| compound | space group | system | functional | remark | result |
|---|---|---|---|---|---|
| (01$\bar{1}$2)-oriented Mg$_{3}$WO$_{6}$ surface | R$\bar{3}$, No. 148 | terminated by MgO$_{2}$ over Mg, from the bulk band edges | r²SCAN | - | ionization energy 6.29 eV |
| Zn2Si2SbAs3 | C2 | O on Sb's site, in the growth that favours it most | r2SCAN with HSE06 band edges | - | formation energy with Fermi level in mid gap 2.36 eV |
| Sc2S3 | C2/m | interstitial Li, in the growth that favours it most | r2SCAN with HSE06 band edges | - | formation energy with Fermi level at valence band top (charge +1) -1.91 eV; formation energy with Fermi level at valence band top (charge 0) -0.01 eV |
| B-type Sc2O3 | C2/m | N on O's site, site 2a at 0 0 0 | HSE06 | further charges may be stable | transition level above valence band (+3/+2) 1.24 eV; transition level below conduction band (+3/+2) 3.99 eV; transition level above valence band (+2/0) 1.58 eV; transition level below conduction band (+2/0) 3.65 eV; transition level above valence band (0/-1) 1.68 eV; transition level below conduction band (0/-1) 3.55 eV |
| CdSiP2 | I-42d | interstitial P | HSE06 | - | zero phonon line (electron capture at charge +1) 1.09 eV; relaxation energy (electron capture at charge +1) 1.17 eV |
| low-barium disilicate | - | Nd substitutional on Ba | r2SCAN with HSE06 band edges | further charges may be stable | unpaired electrons outside 4f shells (charge +1) 0.00; unpaired electrons outside 4f shells (charge 0) 1 |
| Mg$_{2}$ZnS$_{3}$ | Cc, No. 9 | Li substitutional on Zn | r2SCAN with HSE06 band edges | further charges may be stable | transition level above valence band (0/-1) 1.01 eV; transition level below conduction band (0/-1) 3.09 eV |
| LaSiP3 | P21/c | - | r²SCAN | - | volume 22.1 Å³ per atom |
| SrCaSi | Pnma | interstitial Ca, in the growth that favours it most | r2SCAN with HSE06 band edges | - | formation energy with Fermi level at valence band top (charge +2) 0.97 eV; formation energy with Fermi level at valence band top (charge +1) 1.80 eV; formation energy with Fermi level at valence band top (charge 0) 2.65 eV |
| LuY$_{3}$O$_{6}$ | C2, No. 5 | Ni substitutional on Lu, 2a position (0, 0, 0), optimal growth conditions for forming this defect | r2SCAN with HSE06 band edges | further charges may be stable | formation energy with Fermi level at valence band top (charge +3) -0.21 eV; formation energy with Fermi level at valence band top (charge +1) 1.01 eV; formation energy with Fermi level at valence band top (charge 0) 2.24 eV; formation energy with Fermi level at valence band top (charge -1) 4.09 eV; formation energy with Fermi level at valence band top (charge -2) 8.31 eV; formation energy with Fermi level at valence band top (charge -3) 13.35 eV |
| InGa$_{3}$N$_{4}$ | Cm, No. 8 | vanadium substitutional on Ga, Wyckoff position 2a at (0.5, 0, 0.5), chemical potentials set by the host's decomposition phases | r2SCAN with HSE06 band edges | - | formation energy with Fermi level in mid gap 0.25 eV |
| Ba$_{0.312}$Sr$_{2.688}$GeO | Pnma, No. 62 | chemically disordered alloy | r2SCAN+rVV10 | - | volume 26.0 Å³ per atom |
| Ti$_{3}$VN$_{4}$ | Pm$\bar{3}$m, No. 221 | neutral vanadium-site vacancy, V-rich | r²SCAN | - | unrelaxed formation energy 2.61 eV; change of net moment 2.2 μB |
| YIrO5 | C2/c | (001) surface, ending in O over O and Ir | r²SCAN | - | work function 6.66 eV |
| Gd2S3-type yttrium oxide | - | Y-site vacancy, 4c (0.18, 0.25, 0.2) | r2SCAN with HSE06 band edges | further charges may be stable | unpaired electrons (charge +1) 2; unpaired electrons (charge -2) 1; unpaired electrons (charge -3) 0.00 |
| MgPSeS$_{2}$ | C2/m, No. 12 | F substitutional on S | HSE06 | - | transition level above valence band (+1/0) 1.12 eV; transition level below conduction band (+1/0) 2.33 eV; transition level above valence band (0/-1) 1.16 eV; transition level below conduction band (0/-1) 2.29 eV |
| Al$_{4}$C$_{2}$SeS | I$\bar{4}$, No. 82 | electron self-trapping | r²SCAN | no self-trapped carrier was found | trapping energy 0.00 eV |
| indium niobate | C2/m, No. 12 | In interstitial | r2SCAN with HSE06 band edges | further charges may be stable | zero phonon line (electron capture at charge +2) 2.68 eV; relaxation energy (electron capture at charge +2) 1.27 eV; mean phonon energy (electron capture at charge +2) 43 meV; lower bound on the Huang Rhys factor (electron capture at charge +2) 29.6; classical barrier to nonradiative capture (electron capture at charge +2) 0.39 eV; emission peak if radiative (electron capture at charge +2) 1.41 eV |
| (100)-oriented HfZrAu$_{4}$ surface | P4/mmm, No. 123 | terminated by half a layer of ZrAu$_{2}$ over HfAu$_{2}$ | r²SCAN | - | surface energy 1.69 J/m² |
| hexagonal yttrium indium oxide | P6$_{3}$cm, No. 185 | In–Y antisite pair, charge: 0 | r²SCAN | - | energy to exchange two nearby atoms 1.07 eV |
| (100)-oriented LaScF$_{6}$ surface | Fm$\bar{3}$m, No. 225 | terminated by F over LaScF$_{4}$, from the bulk band edges | r²SCAN | - | ionization energy 10.07 eV |
| Ba2InGa3Al4 | P-4m2 | (112) surface, ending in GaAl over Ba2InGaAl2 | r²SCAN | - | surface energy 0.72 J/m² |
| CuMn(PO$_{4}$)$_{2}$ | P2$_{1}$/m, No. 11 | - | r²SCAN | - | formation energy -1.96 eV per atom |
| (101)-oriented tetragonal silver indium sulfide surface | - | terminated by S over In, from the bulk band edges | HSE06 | - | electron affinity 4.96 eV |
| Al5C3N | P63/mmc | - | r²SCAN | - | nearest neighbours (Al–C) 1.92 Å; nearest neighbours (Al–N) 1.92 Å |
| tetragonal rutile tin dioxide | - | defect pair of a Sn-site vacancy and a Sb substitutional on Sn | PBE0 | Sb_Sn–v_Sn(+1) can rearrange into a lower defect; the host may rearrange around Sb_Sn–v_Sn(+1); Sb_Sn–v_Sn can rearrange into a lower defect; v_Sn(0) can rearrange into a lower defect; the host may rearrange around v_Sn(0); v_Sn can rearrange into a lower defect | binding energy (positive if they attract) (Sb_Sn(+1) + v_Sn(0) → Sb_Sn–v_Sn(+1)) 0.61 eV |
| HZO | Pc, No. 7 | defect pair of an Y substitutional on Zr and a Sr substitutional on Hf, ordered alloy phase | PBE0 | - | transition level above valence band (-1/-3) 1.75 eV |
| (101)-oriented Tl$_{5}$Se$_{2}$I surface | I4/mcm, No. 140 | terminated by half a layer of Tl over Se, from the bulk band edges | HSE06 | - | ionization energy 4.16 eV |
| moskvinite-(Y) (KNa$_{2}$YSi$_{6}$O$_{15}$) | - | Mg substitutional on Na, optimal growth conditions for forming the defect | r2SCAN with HSE06 band edges | further charges may be stable | formation energy with Fermi level in mid gap -0.72 eV |
| Li4WO5 | P-1 | interstitial H | r2SCAN with HSE06 band edges | further charges may be stable | unpaired electrons (charge +1) 0.00; unpaired electrons (charge 0) 1 |
| actinium chloride | P6$_{3}$/m, No. 176 | Hf substitutional on Ac, optimal growth conditions for forming the defect | r2SCAN+rVV10 with HSE06 band edges | further charges may be stable | formation energy with Fermi level in mid gap 1.19 eV |
| monoclinic zirconia | P2$_{1}$/c, No. 14 | defect pair of a F interstitial defect and a La substitutional on Zr | HSE06 | the host may rearrange around La_Zr–F_i(0); the host may rearrange around F_i(0); F_i can rearrange into a lower defect | binding energy (positive if they attract) (La_Zr(0) + F_i(0) → La_Zr–F_i(0)) 2.43 eV |